First-principles data

When an Ag dopant on a Zn site neighboring a missing Zn atom in ZnO (net magnetization 0 μB (q = -1), 1 μB (q = -2)) is calculated with DD-r²SCAN (remark: a lower electronic state was found; such values missed their lab check), the photon energy of vertical emission on electron capture at charge -1, if radiative is 1.20 eV, the vertical optical transition energy for electron ionization at q = -2 is 2.53 eV, the vertical PL energy, valence band hole captured by the defect at q = -2 is 0.82 eV and the E_abs for hole photoemission to the valence band from q = -1 (vertical) is 2.15 eV.
We ran HISS on a N dopant on an O site neighboring a N dopant on an O site in m-HfO2 (first O site 3-coordinate by Hf, mean 2.08 Å, second O site 3-coordinate by Hf, mean 2.08 Å, spin-only moments 1 μB (charge +3) and 2 μB (charge +2), charge +3 in a higher-lying local minimum) (remark: it has rearranged away from the named sites; the spin is unsure; such values missed their lab check) and found that its photon energy of vertical emission on electron capture at charge +3, if radiative is 2.70 eV and its vertical optical transition energy for electron ionization at q = +2 is 5.68 eV.
When a vanadium dopant on a Si site neighboring H at an interstitial site in 4H-SiC (at the k site of Si, total magnetic moment 0 μ_B for q = +2 and 1 μ_B for q = +1) is calculated with r²SCAN (remark: such energies were too low in their lab check), the photon energy of vertical emission on electron capture at charge +2, if radiative is 1.65 eV, the vertical optical transition energy for electron ionization at q = +1 is 2.53 eV, the vertical PL energy, valence band hole captured by the defect at q = +1 is 0.08 eV and the E_abs for hole photoemission to the valence band from q = +2 (vertical) is 0.96 eV.
When a substitutional Au impurity neighboring C at an interstitial site in Si (net magnetization 0 μB (q = -1), 1 μB (q = -2)) is calculated with HISS (remark: the same atoms are lower as another defect; the spin is unsure; may be a broken-symmetry spin state; such values missed their lab check), the photon energy of vertical emission on electron capture at charge -1, if radiative is 0.06 eV, the vertical optical transition energy for electron ionization at q = -2 is 0.29 eV, the vertical PL energy, valence band hole captured by the defect at q = -2 is 1.14 eV and the E_abs for hole photoemission to the valence band from q = -1 (vertical) is 1.36 eV.
We ran HISS on a Ca dopant on a Ga site neighboring H at an interstitial site in monoclinic Ga2O3 (on Ga bonded to 6 O at 2.00 Å on average, magnetization 1 μB per cell at charge +1 and 0 μB per cell at charge 0) (remark: such values missed their lab check) and found that its photon energy of vertical emission on electron capture at charge +1, if radiative is 2.77 eV.
When a S dopant on an O site neighboring a Sn dopant on a Si site in low quartz (SiO2) (spin state with total moment 0 μB for defect charge +2 and 1 μB for defect charge +1, metastable form of the defect at charge +2) is calculated with HSE06 (remark: it has rearranged away from the named sites; one charge is never the lowest (negative U); such energies were too low in their lab check), the photon energy of vertical emission on electron capture at charge +2, if radiative is 3.91 eV and the E_abs for hole photoemission to the valence band from q = +2 (vertical) is 3.91 eV.
We ran DD-r²SCAN on a Si dopant on a Ga site neighboring a missing Ga atom in GaN (net magnetization 2 μB (q = 0), 1 μB (q = -1)) (remark: the spin is unsure; such values missed their lab check) and found that its photon energy of vertical emission on electron capture at charge 0, if radiative is 1.27 eV, its vertical optical transition energy for electron ionization at q = -1 is 2.50 eV, its vertical PL energy, valence band hole captured by the defect at q = -1 is 1.19 eV and its E_abs for hole photoemission to the valence band from q = 0 (vertical) is 2.42 eV.
When a Be dopant on an Al site neighboring a missing N atom in AlN (net magnetization 1 μB (q = +1), 0 μB (q = 0)) is calculated with DD-r²SCAN (remark: such values missed their lab check), the photon energy of vertical emission on electron capture at charge +1, if radiative is 3.06 eV, the vertical optical transition energy for electron ionization at q = 0 is 5.45 eV, the vertical PL energy, valence band hole captured by the defect at q = 0 is 1.20 eV and the E_abs for hole photoemission to the valence band from q = +1 (vertical) is 3.58 eV.
We ran r²SCAN on a Cu dopant on an Al site in sapphire (Al2O3) (net magnetization 2 μB (q = 0), 1 μB (q = -1)) (remark: such energies were too low in their lab check) and found that its photon energy of vertical emission on electron capture at charge 0, if radiative is 3.69 eV, its vertical optical transition energy for electron ionization at q = -1 is 5.81 eV, its vertical PL energy, valence band hole captured by the defect at q = -1 is 1.34 eV and its E_abs for hole photoemission to the valence band from q = 0 (vertical) is 3.46 eV.